Formula & Symmetry & Theory & G [GPa] & Young's modulus E [GPa] & ν & Density [g cm⁻³] & Bulk modulus B [GPa] & Universal anisotropy index A^U & experimental value \\
\hline
AlGaSc & Pnma & r²SCAN & 57.3 & 142 & 0.24 & 4.36 & 91.5 & 0.29 & - \\
skutterudite Pt$_4$ThGe$_{12}$ & - & r²SCAN & 32.8 & 90.4 & 0.38 & 9.74 & 125 & 0.60 & - \\
silver metaborate (AgBO$_2$) & I-42d & r²SCAN & 87.0 & 229 & 0.32 & 6.79 & 209 & 0.18 & - \\
β-platinum diiodide & P2$_1$/c & r2SCAN+rVV10 & 11.2 & 27.9 & 0.25 & 7.68 & 18.2 & 2.0 & density 7.65 g/cm³ \\
cubic perovskite VRbF$_3$ & - & r2SCAN+U & 41.1 & 104 & 0.27 & 4.37 & 75.1 & 0.63 & - \\
IrZnAsO$_6$ & P-31c & r²SCAN & 67.5 & 178 & 0.32 & 7.54 & 148 & 0.84 & - \\
GaAgBa$_2$S$_4$ & P2$_1$/c & r2SCAN+rVV10 & 20.8 & 54.9 & 0.32 & 4.73 & 48.2 & 1.0 & - \\
YZnAsO & R-3m & r²SCAN & 54.4 & 138 & 0.27 & 5.85 & 98.4 & 0.11 & - \\
SnSrBa & Pnma & r²SCAN & 16.0 & 39.9 & 0.24 & 4.58 & 25.8 & 0.19 & - \\
BaSr$_2$P$_2$O$_8$ & R-3m & r²SCAN & 44.5 & 115 & 0.29 & 4.81 & 90.7 & 0.60 & - \\
ZrSc$_5$ & P-62m & r²SCAN & 36.0 & 90.4 & 0.26 & 3.57 & 61.5 & 0.01 & - \\
YAgAu2Al2 & P-3m1 & r²SCAN & 43.8 & 115 & 0.31 & 9.38 & 95.1 & 0.56 & - \\
gallium bismide (GaBi) & Fmmm & r2SCAN+rVV10 & 6.7 & 19.3 & 0.44 & 9.00 & 53.6 & 12 & - \\
C$_{24}$H$_{20}$FeN$_{10}$O$_2$ & P-1 & r2SCAN+rVV10 & 6.4 & 17.1 & 0.33 & 1.52 & 12.3 & 20 & - \\
Y4SbAsTe2 & P2/m & r2SCAN+rVV10 & 42.3 & 106 & 0.25 & 5.98 & 69.7 & 1.2 & - \\
AgLa$_4$GeN & Cmcm & r²SCAN & 25.3 & 67.0 & 0.32 & 6.37 & 63.2 & 0.84 & - \\
Zn$_2$Ni$_2$Mn & C2/m & r²SCAN & 53.0 & 142 & 0.34 & 8.29 & 146 & 4.7 & - \\
TaAgCa$_2$O$_6$ & P2$_1$/m & r²SCAN & 51.7 & 135 & 0.30 & 5.99 & 102 & 3.1 & - \\
AuAgS & P2$_1$/m & r2SCAN+rVV10 & 12.2 & 33.3 & 0.37 & 8.52 & 39.0 & 7.9 & AuAgS (petrovskaite): density 9.44 g/cm³ (X-ray density) \\
SbO2F & Cc & r²SCAN & 67.5 & 155 & 0.15 & 5.72 & 66.2 & 3.0 & - \\
VLa$_7$O$_7$Se$_5$ & Cmcm & r²SCAN & 35.4 & 92.0 & 0.30 & 6.08 & 75.8 & 0.62 & - \\
BiAgCa$_2$S$_4$ & Fmm2 & r²SCAN & 29.0 & 73.5 & 0.27 & 4.73 & 53.0 & 0.27 & - \\
ordered TaW$_{0.25}$Mo$_{0.75}$ & Pmmm & r²SCAN & 77.7 & 211 & 0.36 & 14.9 & 244 & 0.36 & - \\
La2CuTe & Cmcm & r2SCAN+rVV10 & 23.4 & 61.6 & 0.32 & 6.67 & 55.6 & 1.3 & - \\
BaInBi & P3m1 & r2SCAN+rVV10 & 15.7 & 40.5 & 0.29 & 6.87 & 31.3 & 4.1 & - \\
Ta$_3$YO$_9$ & P1 & r²SCAN & 77.1 & 200 & 0.30 & 7.30 & 163 & 0.93 & - \\
AuBa$_4$N & Cmcm & r²SCAN & 6.6 & 17.2 & 0.31 & 5.00 & 14.5 & 0.44 & - \\
Pt$_2$IrRhLa$_6$ & R3 & r²SCAN & 16.9 & 44.4 & 0.31 & 8.12 & 39.0 & 0.13 & - \\
Sc$_2$BaF$_8$ & C2/m & r²SCAN & 41.3 & 110 & 0.33 & 4.65 & 108 & 2.6 & - \\
Li$_4$Be$_3$P$_3$O$_{12}$Br sodalite & - & r²SCAN & 46.7 & 116 & 0.24 & 2.65 & 73.3 & 0.17 & - \\
RhScB$_4$ & Cmmm & r²SCAN & 157 & 385 & 0.23 & 5.60 & 235 & 0.31 & - \\
Zr2RuGa8 & P4/mmm & r²SCAN & 47.5 & 125 & 0.32 & 7.50 & 112 & 0.18 & - \\